DFT results

PET-MAD-S 1.6+D3(BJ) (machine-learned potential) run on AlGa3Se4Te2 (Cm, monoclinic) finished: mean atomic volume = 27.0 Å³ per atom
SevenNet-l3i5 (machine-learned potential) run on Y2Mn4Sn3Si (Amm2) (remark: not the ground state) finished: mean atomic volume = 19.0 Å³ per atom
PET-MAD-S 1.6 (machine-learned potential) run on Ca2PtO4 (Imma) finished: mean atomic volume = 14.1 Å³ per atom
GGA-PBEsol run on ordered Sc2Te2.5Se0.5 (C2, monoclinic) finished: mean atomic volume = 28.2 Å³ per atom
PET-MAD-S 1.6 (machine-learned potential) run on ordered Mg0.75Zn0.25O (Cmmm, orthorhombic) finished: mean atomic volume = 9.4 Å³ per atom
HSE run on LuNbAl4 (F-43m) finished: mean atomic volume = 17.3 Å³ per atom
MACE-MPA-0 (machine-learned potential) run on Ge4S2SeTe (Cm), at 1.5 GPa finished: mean atomic volume = 22.6 Å³ per atom
AM05 run on MgCd3Te3S (Cm) finished: mean atomic volume = 31.6 Å³ per atom